DFT results

compound, symmetry, theory, result
SrCu4Sb2, P42/mnm, r2SCAN meta-GGA, Cu–Cu nearest-neighbor distance 2.54 Å; minimum copper–antimony bond distance d_min 2.68 Å; minimum strontium–antimony bond distance d_min 3.18 Å
hexagonal CeCuPb, P6₃/mmc, r2SCAN meta-GGA, minimum copper–lead bond distance d_min 2.67 Å; minimum cerium–copper bond distance d_min 3.36 Å
monoclinic copper(II) tetrafluoroborate, C2/m, r2SCAN+rVV10, minimum boron–fluorine bond distance d_min 1.34 Å; minimum copper–fluorine bond distance d_min 1.88 Å
orthorhombic YPdAu₂, Fmmm, r2SCAN meta-GGA, Au–Au nearest-neighbor distance 2.83 Å; minimum yttrium–palladium bond distance d_min 2.83 Å
rhombohedral Ba₂Mg₇, R3̄m, r2SCAN meta-GGA, Mg–Mg nearest-neighbor distance 3.11 Å; minimum barium–magnesium bond distance d_min 3.73 Å
monoclinic Cs₂Rb₃Br₅, C2/m, r2SCAN+rVV10, minimum rubidium–bromine bond distance d_min 3.26 Å; minimum cesium–bromine bond distance d_min 3.66 Å
YbCdSn, P-62m, r2SCAN meta-GGA, minimum cadmium–tin bond distance d_min 2.90 Å; minimum ytterbium–tin bond distance d_min 3.22 Å
YbIn2P2, R-3m, r2SCAN meta-GGA, minimum indium–phosphorus bond distance d_min 2.62 Å; minimum ytterbium–phosphorus bond distance d_min 2.89 Å